Calculated properties

| Formula | Symmetry | Case | Theory | Remark | Highest optical phonon frequency at Γ [cm⁻¹] |
|---|---|---|---|---|---|
| SrHg2Ge2 | I4/mmm | on the lattice of SrHg2In2 | rev-vdW-DF2 | without LO-TO splitting | 104 |